Calculations on Cr<sub>4</sub>Cu<sub>2</sub>CN (space group Pmm2) (+1.5% [001] uniaxial strain) with PET-OMat-S (machine-learned potential) yield an energy relative to the unstrained cell of 1.306 meV/atom and a uniaxial stress, positive in tension of 2.588 GPa.